Simulation summary

MACE-MPA-0+D3(BJ) (machine-learned potential) predicts that BiSbTe2 (P3m1) (-2.4% biaxial strain in the (0001) plane) has a strain energy of 6.142 meV atom⁻¹ and a ⟨σ∥⟩ (tension positive) of -1.274 GPa.
rigid-ion Morse (force field) predicts that ZrSrO3 (Imma) (-2.4% biaxial strain in the (001) plane) has a strain energy of 15.57 meV atom⁻¹ and a ⟨σ∥⟩ (tension positive) of -7.624 GPa.
GGA-PBEsol gives VY2PO8 (I-4m2) (-2% biaxial strain in the (001) plane) a strain energy of 8.779 meV atom⁻¹ and a ⟨σ∥⟩ (tension positive) of -5.495 GPa.
GFN1-xTB (tight binding) gives HfTi2V3N6 (C2/m) (-1% uniaxial strain along [001]) (remark: doubtful: it relaxed to a cell whose proportions differ from the given one's by over 8%) a strain energy of 0.526 meV atom⁻¹ and a uniaxial stress (+ tensile, − compressive) of -2.706 GPa.
MACE-MPA-0 (machine-learned potential) predicts that Ni6Pd2GeSi7 (Pm) (-2.25% uniaxial strain along [010], other dimensions held) has a strain energy of 3.531 meV atom⁻¹ and a uniaxial stress (+ tensile, − compressive) of -3.998 GPa.
PET-OMAD-S (machine-learned potential) predicts that monoclinic HfO2 (P21/c) (+1% biaxial strain in the (010) plane) has a strain energy of 1.855 meV atom⁻¹ and a ⟨σ∥⟩ (tension positive) of 2.634 GPa.
PET-OMAD-S (machine-learned potential) predicts that a 2D sheet of Mo2WS4TeSe (+1.5% biaxial strain in its plane) has a strain energy of 6.054 meV atom⁻¹ and a mean normal membrane stress (tension positive) of 2.115 N/m.
Stillinger-Weber (force field) gives Zn3Cd2S5 (R3m) (+1.2% biaxial strain in the (0001) plane) a strain energy of 3.016 meV atom⁻¹ and a ⟨σ∥⟩ (tension positive) of 1.840 GPa.